We ran r²SCAN molecular dynamics on one impact of a neutral 50 eV Ar atom on silanol-bearing (4.9 single SiOH per nm²) α-cristobalite SiO$_2$(101) given 2.5 HCl per nm² (incident along the normal, aimed at a point 0.1 Å from the highest Si atom, on a line that passes 1.16 Å from H 0.5 Å above the top and 0.81 Å from O 0.1 Å below the top, slab at 0 K, depths below the host's highest atom, negative above it) (remark: one trajectory, not a mean) and found that its distance between the projectile and the closest atom at time 0.8 fs is 3.59 Å, its distance between the projectile and the closest atom at time 5 fs is 2.98 Å, its distance between the projectile and the closest atom at time 9.2 fs is 2.40 Å, its distance between the projectile and the closest atom at time 13.4 fs is 1.89 Å, its distance between the projectile and the closest atom at time 17.6 fs is 1.66 Å and its distance between the projectile and the closest atom at time 20.3 fs is 1.54 Å.